DFT results

- the reaction Al(EtCp)I* → AlI* + (EtCp)* on Al-terminated Ni2Al3(10-11): r2SCAN+rVV10//rev-vdW-DF2 (remark: this method puts whole depositions too far uphill) reaction energy with each species adsorbed separately -0.56 eV
- reaction Cu(Cp)* + O* → Cu(cyclo[CCHCHCHCH])* + OH* on Cu(111): r2SCAN+rVV10//rev-vdW-DF2 (remark: this method puts whole depositions too far uphill; an adsorbate's ring lies on the surface, and has nearly left its metal) reaction energy with each species adsorbed separately 0.03 eV
- Zn(C₂H₅)(acac)(a) → Zn(C₂H₅)(a) + acac(a) on cobalt(0001), acac: acetylacetonate: r2SCAN+rVV10//rev-vdW-DF2 (remark: this method puts whole depositions too far uphill; a bond is so stretched that an adsorbate may be little more than its pieces) reaction energy with each species adsorbed separately -0.67 eV
- the reaction H2O* → OH* + H* on Rh(111) precovered with 3.0 CH2CHCH2 per nm², 1.01 nm² cell: optB88-vdW//rev-vdW-DF2 (remark: not checked against measurements) reaction energy with each species adsorbed separately -0.03 eV
- decomposition of Al(CH₃)₃* to Al(CH₃)₂* + CH₃* on acac-covered Al/Ni-terminated NiAl(110) at 2.4 acac/nm², 1.64 nm² cell, acac: acetylacetonate: rev-vdW-DF2 (remark: this method puts whole depositions too far uphill) reaction energy with each species adsorbed separately -0.63 eV
- the reaction Me-amd* → CH3CNCH3* + CH3N* on Co/Si-terminated CoSi2(110), Me-amd: N,N'-dimethylacetamidinate: RPBE//rev-vdW-DF2 (remark: not checked against measurements) reaction energy with each species adsorbed separately -0.65 eV
- vitreous SnO₂, reaction Sn-O + CH3OH → Sn-OCH3 + H-O of one molecule with one Sn-O bond, for one 1.92 Å Sn–O bond chosen for its low-energy transition state, attacked Sn coordinated by 6 O, leaving O by 2 Sn, Sn–O–Sn angle 140°: r2SCAN+rVV10 (remark: this method missed its lab check on reaction energies; a learned potential made the glass; other bonds change too; the search is unsure in glasses with a metal; the attacked bond doesn't fully break) energy of the product minus that of the free molecule plus the empty glass 0.52 eV
- the reaction CH3C(CH2)O* → CH3C(CH)O* + H* on Pt(111): optB88-vdW//rev-vdW-DF2 (remark: not checked against measurements) reaction energy with each species adsorbed separately -0.05 eV
- reaction H2* + I* → HI* + H* on Al-terminated θ-CuAl2(001) precovered with 6.8 I per nm², lateral cell area: 1.46 nm²: rev-vdW-DF2 (remark: not checked against measurements; the surface itself rearranges) reaction energy with each species adsorbed separately 0.11 eV
- germanium (100) surface in the 2×1 reconstruction with one hydrogen atom at each end of every dimer, etch step F2(g) → F (on a further Ge) + F (on the site's neighbour H), with the surface's Ge-H (the named bond) parted, which frees HF (the first reaction of F2 near the Ge-H end group's bond of (*Ge)2(*GeH)GeH), 1.28 nm² slab model: HSE06-D3(BJ)//r2SCAN+rVV10 (remark: not checked against measurements) energy of reaction (infinitely separated reactants to product) -4.30 eV
- N(CH₃)₂ transfer from adsorbed Al(N(CH₃)₂)Cl to the Al/Ru-terminated RuAl(110) surface leaving adsorbed AlCl: rev-vdW-DF2 (remark: this method puts whole depositions too far uphill) reaction energy with each species adsorbed separately 0.28 eV
- amorphous fluorinated silicon oxide (SiOF) with 7 at.% fluorine (simulation cell Si₃₆F₈O₆₈), reaction Si-O + H2S → Si-SH + H-O of one molecule with one Si-O bond, single typical site: bond length 1.61 Å, Si under attack with 4 O neighbors, departing O with 2 Si neighbors and a bond angle of 168°: r2SCAN+rVV10 (remark: this method missed its lab check on reaction energies; the glass is a bond-switching model) energy of the product minus that of the free molecule plus the empty glass 1.00 eV
- H transfer from adsorbed CH₂CHCHC to the Si/Ti-terminated C54-TiSi₂(131) surface (unit cell with a < b < c) to give CHCHCHC* and H*: optB88-vdW//rev-vdW-DF2 (remark: not checked against measurements) reaction energy with each species adsorbed separately 0.04 eV
- OSG (SiCOH) with one methyl group per Si atom (modeled as Si₂₂C₂₂O₃₃H₆₆), reaction Si-CH3 + HBr → Si-Br + CH4 of one molecule with one Si-CH3 bond, one 1.84 Å bond taken as representative, with the attacked Si bonded to O at 1.63, 1.63, 1.63 Å and C at 1.84 Å and the leaving C bonded to 3 H and 1 Si at 111°, 111° and 111° to the bond: r2SCAN+rVV10 (remark: this method missed its lab check on reaction energies; the glass is a bond-switching model) reaction energy (relative to the gas-phase molecule and pristine glass, by-product in the gas phase, negative if exothermic) -1.03 eV
- (101̄0) face of beta-Si₃N₄ carrying 4.5 NH₂ and 4.5 NH groups per square nanometer, etch step (*N)3Si(NH2) + HF(g) + HF(g) → (*N)3SiF + HF(g) + NH3(g) (HF replacing NH2, with a second HF as the proton's relay), 1.32 nm² slab model: r2SCAN+rVV10 (remark: not checked against measurements) reaction energy from separated reactants to separated products -1.13 eV, ΔE (separated reactants → adsorbed products) -1.96 eV, combined desorption energy of the two volatile products 0.83 eV
- amorphous Si₂N₂O with NH₂, OH and NH surface densities of 1.7, 3.4 and 3.4 nm⁻², respectively, etch step (*NH)2(*O)Si(OH) + HF(g) + NH3(g) → (*NH)(*O)SiF(OH) + *NH2 + NH3(g) (HF breaking the Si-N back bond, with NH3 as the proton's relay), cleavage of the 1.73 Å bond of the Si initially coordinated by O at 1.62 and 1.66 Å and N at 1.70 and 1.73 Å, cell area 1.18 nm²: r2SCAN+rVV10 (remark: not checked against measurements; its edge-sharing tetrahedra may be unusually reactive; one patch of a glass that a learned potential made; one site of one small amorphous model; the surface is metastable, as it has a lower form) reaction energy from separated reactants to separated products -1.29 eV, ΔE (separated reactants → adsorbed products) -1.49 eV, desorption energy of the gas-phase product 0.20 eV
- Si(100)-(2×1), with one H on each dimer atom, etch step (*Si)2(*SiH)SiH + F2(g) → (*Si)2SiHF + *SiHF (F2 breaking the Si-Si dimer bond; biaxially strained by -2%), 1.14 nm² cell: RPBE//r2SCAN+rVV10 (remark: not checked against measurements) net energy change from non-interacting reactants to product at the preferred site among those tested -6.90 eV
- *Si₂H₆ → *SiH₃SiH₂ + *H on Ru(0001) predosed with chlorine to 5.9 atoms nm⁻², lateral cell area: 1.02 nm²: r2SCAN+rVV10//rev-vdW-DF2 (remark: not checked against measurements; an adsorbate has partly split; it may split as it lands) reaction energy with each species adsorbed separately -0.66 eV
- vitreous Ga₂O₃, reaction Ga-O + HF → Ga-F + H-O of one molecule with one Ga-O bond, for one 1.79 Å Ga–O bond chosen for its low-energy transition state, attacked Ga coordinated by 4 O, leaving O by 2 Ga, Ga–O–Ga angle 103°: PBE0-D3(BJ) on r2SCAN+rVV10 geometries (remark: the same calculation in r2SCAN+rVV10 missed its lab check on reaction energies; a learned potential made the glass; other bonds change too; the search is unsure in glasses with a metal; the molecule falls apart with next to no barrier; the attacked bond doesn't fully break) energy of the product minus that of the free molecule plus the empty glass -1.33 eV
- the reaction AlBrI3* → AlI3* + Br* on Al-terminated D023-ZrAl3(110): optB88-vdW//rev-vdW-DF2 (remark: this method puts whole depositions too far uphill) reaction energy with each species adsorbed separately -1.07 eV
- the reaction NH3* + Cl* → NH2* + HCl* on Si-terminated Mo5Si3(110): RPBE//rev-vdW-DF2 (remark: not checked against measurements) reaction energy with each species adsorbed separately 0.85 eV
- CHCHCCHO* → CHCHCCO* + H* on Ir(100): rev-vdW-DF2 (remark: not checked against measurements) reaction energy with each species adsorbed separately 0.07 eV
- reaction Ti(CH3)2Cp2* → Ti(cyclo[CCHCHCHCH])(CH3)2(Cp)* + H* on Si/Ti-terminated Ti5Si3(0001): optB88-vdW//rev-vdW-DF2 (remark: this method puts whole depositions too far uphill; the program warned about an electronic state; an adsorbate's ring lies on the surface, and has nearly left its metal) reaction energy with each species adsorbed separately -1.44 eV
- CH₃NC(CH₂)N* → CH₂CN* + CH₃N* on the Al/Cu-terminated η2-CuAl(001) surface, indexed with b < c < a: r2SCAN+rVV10//rev-vdW-DF2 (remark: not checked against measurements) reaction energy with each species adsorbed separately 0.77 eV